DFT results

Formula, Symmetry, Case, Functional, Remark, Formation energy with Fermi level in mid gap [eV]
YSbSe3, P21/m, "Se vacancy, site 2e at 0.42 0.25 0.34, in the growth that favours it most", r2SCAN+rVV10 with HSE06 band edges, further charges may be stable, 1.93